Simulation summary

CaDyV2O6 (P1) by r2SCAN+U => ΔH_f -3.14 eV per atom